Computed values

crystal	space group	system	theory	result
Sr2NCl	P6_3/mmc, hexagonal	-	r2SCAN meta-GGA	minimum optical phonon frequency ω_min at the Γ point (imaginary modes negative) 43.10 cm^-1; lattice thermal conductivity at 300 K, averaged over x, y and z 4.242 W/mK; in-plane (⊥ c) lattice thermal conductivity at 300 K 5.297 W/mK; lattice thermal conductivity parallel to c (300 K) 2.134 W/mK; mean phonon thermal conductivity κph at 300 K, excluding phonon-isotope scattering 4.327 W/mK
magnesium vanadium nitride MgV3N	Pm-3m, cubic	-	N12	minimum optical phonon frequency ω_min at the Γ point (imaginary modes negative) 107.8 cm^-1
magnesium beryllium zinc selenide MgBeZnSe3	P3m1, trigonal	-	DFT (PBEsol)	minimum optical phonon frequency ω_min at the Γ point (imaginary modes negative) 44.49 cm^-1; one-third of the trace of the high-frequency dielectric tensor 6.035; directionally averaged long-wavelength refractive index 2.457; optical anisotropy Δn (ne − no) -0.017
antifluorite Mg2C	-	-1.5% biaxial strain in the (001) plane	vdW-DF3-opt1	minimum optical phonon frequency ω_min at the Γ point (imaginary modes negative) 372.7 cm^-1